Calculated properties

DFT-HSE06 run on triclinic In₅ZnMg₄ [#2], neutral indium vacancy defect (next to 4 In, 7 Mg and 1 Zn), 30-atom cell, chemical potentials of the pure elements (remark: doubtful: it includes the strain energy of another functional's geometry) finished: formation energy = 0.63 eV
r2SCAN-L run on orthorhombic TiMnAgS₄ [#74] finished: DOS within ~0.4 eV of EF = 0.407 states/eV per atom, largest single-site spin moment (m_max) = 3.310 Bohr magnetons
HISS run on tetragonal Sc₄SiTe₃ [#139], iodine at the tellurium position (site 1 of 2), on 1 of 15 sublattice sites finished: DOS within ~0.4 eV of EF = 0.357 states/eV per atom
DFT-r2SCAN run on monoclinic Al₅GaIn₂N₈ [#8] finished: lattice parameter a = 11.85 angstrom, unit-cell parameter b = 3.209 angstrom, unit cell dimension c = 11.21 angstrom